Calculated properties

Within PBE0@PBE, a two-dimensional structure of AsSbSTe2 is found to have a valence band maximum below the vacuum level of 5.46 eV.
Within DFT-HSE06, a sheet of ReNbS2Te2 (remark: doubtful) is found to have a valence band maximum below the vacuum level of 4.75 eV.